DFT results

Formula  Space group  Method  Computed energy gap [eV]
cubic Ba₄GeAs₄  P4̄3n  r2SCAN+rVV10  1.12